Calculated properties

DFT-HSE06 run on CsCuHfSe3 (Cmcm), elements: metals finished: energy of the cheapest swap of two unlike atoms = 1.87 eV
G0W0@r2SCAN run on GeAs2O7 (P21) finished: calculated band gap by G0W0 = 5.94 eV
r2SCAN+rVV10 run on La3Ag3Sb4 (I-43d) finished: volume = 26.4 Å³/atom
r2SCAN+U run on Ca5V3O13 (P-6) finished: net magnetic moment = 0.00 μB/atom
DFT-r2SCAN run on SrCu4Al (Cmmm) finished: bulk modulus = 86 GPa
DFT-r2SCAN run on BaPdPt2 (R-3m) finished: volume = 20.3 Å³/atom
DFT-r2SCAN run on CaMg2N2 (calcium magnesium nitride) (P-3m1), (01-11) facet (remark: on (01−11), next to Ca and N) finished: energy of H2's fragments side by side in r2SCAN = -0.39 eV
r2SCAN, with faces that a learned potential relaxed and DFT didn't run on SiO2 (silica) (I4/mmm) finished: formation energy of a 5 nm particle, from slabs that a learned potential relaxed and DFT didn't = -2.893 eV per atom
DFT-r2SCAN run on (100) RhPtSb surface (Pnma) finished: surface energy = 1.18 J/m2
DFT-r2SCAN run on ScNi4Si (Cmmm), C(i) finished: binding energy of one added C atom = -1.61 eV, volume that one added C atom takes up = 10.2 Å³, change of the cell's net moment with one C atom added = 0.00 μB
DFT-r2SCAN run on CsKGa2O(BO3)2 (C2221) finished: density = 3.19 g/cm³, energy above competing phases = 43 meV/atom, cohesive energy = 5.32 eV/atom
DFT-r2SCAN run on Ta3AlC (Cmcm) finished: net magnetic moment = 0.00 μB/atom
DFT-r2SCAN run on (112) TiPd2 surface (I4/mmm) finished: surface energy = 1.78 J/m2
DFT-HSE06 run on Ag2GeS3 (Cc) finished: formation energy = -0.31 eV/atom; vs observed: Ag2GeS3 (Cmc21): formation enthalpy -198 kJ/mol, or -0.342 eV/atom (298 K, EMF)
DFT-r2SCAN run on ScTiCo2Si2 (P21/c) finished: largest atomic moment = 0.80 μB, magnetisation = 0.00 T, size of the spin polarisation at Fermi level = 0.00 %, lead of parallel spins over the best other order = -16 meV per magnetic atom
the study of a defect (r2SCAN+rVV10, against HSE06's band edges) run on HgBeTe2 (P-4m2), interstitial H finished: defect's formation energy in mid-gap, under the growth that favours it = 1.90 eV
DFT-r2SCAN run on Ba3SnSeS3 (R3m) finished: bulk modulus = 34 GPa
r2SCAN+DMFT at 600 K with U = 4.6 eV and a fixed double counting, paramagnetic run on Ga4Ti7O16 (R-3m), u: 4.6, double counting: fixed, kelvin: 600 finished: paramagnet's gap by DMFT = 0.0 eV
DFT-r2SCAN run on Hf2TiSi4SbSe (Amm2) finished: net magnetic moment = 0.00 μB/atom
DFT-r2SCAN run on Ni2BeSi (Fm-3m) finished: shear modulus = 80 GPa, Young's modulus = 215 GPa
DFT-r2SCAN run on SiC (silicon carbide) (P-3m1) finished: net magnetic moment = 0.00 μB/atom
the study of doping limits (r2SCAN, against HSE06's band edges) run on alpha′-gallium(III) sulfide (Cc) finished: n-type doping limit below the conduction-band bottom = 0.22 eV, p-type doping limit above the valence-band top = 0.25 eV
DFT-r2SCAN run on Rh2TiAl (I4/mmm) finished: shear modulus = 99 GPa, Young's modulus = 256 GPa
DFT-HSE06 run on Ba4Sr3O2(O2)5 (I4/mmm) finished: calculated least direct gap = 3.05 eV, calculated band gap with spin-orbit coupling = 2.48 eV, density = 5.30 g/cm³, energy above competing phases = 90 meV/atom
HSE06+D3 run on AgCu2AsS4 (I-4) finished: calculated least direct gap = 1.29 eV, calculated band gap with spin-orbit coupling = 1.27 eV, density = 4.80 g/cm³, energy above competing phases = 29 meV/atom
DFT-r2SCAN run on Al3TaN4 (P3m1), (10-10) surface finished: surface energy = 2.18 J/m2
DFT-r2SCAN run on Mg3V2O8 (magnesium orthovanadate) (Cmce) finished: bulk modulus = 121 GPa
DFT-r2SCAN run on (111) cubic magnesium germanide surface finished: adsorption energy of whole NH3 in r2SCAN = -0.93 eV
DFT-r2SCAN run on V11S21 (R-3) finished: net magnetic moment = 0.41 μB/atom
DFT-r2SCAN run on (2-1-11) Ba3Ti14N21 surface (P3) finished: surface energy = 1.17 J/m2
DFT-r2SCAN run on YAlS3 (Pnma) finished: volume = 19.2 Å³/atom
DFT-HSE06 run on SrCaBN2Cl (Pnma) finished: calculated band gap = 4.33 eV